crystal; symmetry; case; method; result
Y2Sc2AlN5; Cm; -3.6% uniaxial strain along [100], other dimensions held; GGA-PBEsol; "total energy per atom referenced to zero strain 20.19 meV per atom; uniaxial stress (tension positive) -15.41 GPa"
F4Ge; I4/mmm; pressurized to 2 GPa; RPBE+D3; effective mass of electrons 0.65 m_0
AlAs4GaIn2; P-42m; -0.8% strain applied along the [001] axis; r²SCAN; mean atomic volume 25.4 Å³ per atom
AsFeMn; P-62m; under biaxial strain of +2% in the (0001) plane; LAK; magnetization M 1.62 μB/atom
Bi2SeTe; P3m1; under biaxial strain of +2.25% in the (0001) plane; MACE-MPA-0+D3(BJ) (machine-learned potential); "total energy per atom referenced to zero strain 5.632 meV per atom; average of the two in-plane principal stresses (tension taken as positive) 1.257 GPa"
In4S3Te3; C2/m; -; r²SCAN+rVV10; "a 19.98 Å; lattice parameter b 3.965 Å; lattice constant c 7.062 Å; density ρ 5.599 g/cc; average nearest-neighbor distance 2.667 Å; conventional unit cell angle β 95.91 degrees"
MgZnO2; Cm; Cm order with 50% unlike pairs; WC; total energy with respect to the Cm configuration with 56% unlike-atom pairs 0.608 meV per atom
In4P3Sb; P-43m; under biaxial strain of +1.6% in the (001) plane; DFT-LDA; lowest optical phonon frequency at Γ (imaginary shown as negative) 54.23 1/cm